Simulation summary

compound, case, functional, remark, net reaction energy per atom removed [eV]
amorphous HfO₂ with 6.7 F/nm², "reaction Hf* + 4 F* + Si(CH3)3(OCH3)(g) → Hf vacancy + HfF3(OCH3)(g) + SiF(CH3)3(g) at a top Hf atom (originally bonded to 5 F and 1 O), 1.19 nm^2 surface supercell", r²SCAN+rVV10, "this method missed its lab check on which materials etch; one patch of a glass that a learned potential made; the surface is metastable, as it has a lower form", 4.13